DFT results

- ikunolite (Bi4S3) (space group R-3m), Te substituting for S (6-fold site), 1 in 12: r2SCAN electronic DOS in a window of about ±0.4 eV centered on the Fermi energy 0.179 states/eV per atom
- WNbTa$_{2}$C$_{3}$ (space group R3m, rhombohedral), neutral tungsten on the tantalum site (3-fold site), 28-atom cell: MS-B86bl electronic DOS in a window of about ±0.4 eV centered on the Fermi energy 0.369 states/eV per atom
- Fe2Pt3Ni3 (space group Pmmm), neutral Ni-on-Fe antisite, 32-atom cell: SOGGA electronic DOS in a window of about ±0.4 eV centered on the Fermi energy 1.024 states/eV per atom, spin polarization near E$_{F}$ -44.10 %, total spin moment m$_{s}$ of the cell 35.21 μB, largest local spin magnetic moment μ$_{spin}$ 3.096 μB
- InAu$_{4}$Si (space group P$\bar{1}$, triclinic), neutral gold vacancy (site 4 of 4), 36-atom cell: PBEsol electronic DOS in a window of about ±0.4 eV centered on the Fermi energy 0.322 states/eV per atom
- Sn$_{3}$GaZr$_{5}$ (space group P6$_{3}$/mcm, hexagonal), titanium at the zirconium position (8-fold site), 1 in 20: PBEsol electronic DOS in a window of about ±0.4 eV centered on the Fermi energy 0.635 states/eV per atom
- AgPd$_{2}$Sr$_{2}$ (space group P4/mbm, tetragonal), indium at the palladium position, 1 in 12: PBEsol electronic DOS in a window of about ±0.4 eV centered on the Fermi energy 0.449 states/eV per atom
- BaYB12 (space group P4/mmm): HSE06 electronic DOS in a window of about ±0.4 eV centered on the Fermi energy 0.061 states/eV per atom
- Sc3MoN4 (space group P2/c), B substituting for N (next to 1 Mo and 5 Sc), 1 in 16: PBEsol electronic DOS in a window of about ±0.4 eV centered on the Fermi energy 0.226 states/eV per atom
- Cu$_{2}$CaO$_{3}$ (space group Pmmn, orthorhombic), germanium at the oxygen position (3-fold site), 1 in 24: PBEsol electronic DOS in a window of about ±0.4 eV centered on the Fermi energy 0.291 states/eV per atom
- GaFe$_{5}$Ge$_{2}$ (space group I4/mmm, tetragonal), neutral germanium on the gallium site, 32-atom cell: PBEsol electronic DOS in a window of about ±0.4 eV centered on the Fermi energy 0.783 states/eV per atom, spin polarization near E$_{F}$ 9.13 %, total spin moment m$_{s}$ of the cell 12.92 μB, largest local spin magnetic moment μ$_{spin}$ 2.407 μB
- Zn$_{2}$CuPt$_{9}$ (space group P4/mmm, tetragonal), gold at the zinc position, 25% Au: PBEsol electronic DOS in a window of about ±0.4 eV centered on the Fermi energy 0.828 states/eV per atom
- InSbTe2, S substituting for Te (5-fold site) in a sheet, 1 in 16: r2SCAN electronic DOS in a window of about ±0.4 eV centered on the Fermi energy 0.279 states/eV per atom